| Crystal | System | Theory | Remark | E_seg at the most stable segregation site, relative to an interstitial site in bulk Mo (negative if bound) [eV] |
|---|---|---|---|---|
| N solute at the Σ19 (116)/[1-10] symmetrical tilt grain boundary of bcc Mo | one solute per 0.61 nm² of boundary area | DFT-PBEsol | the same calculation in r2SCAN missed its lab check | -2.12 |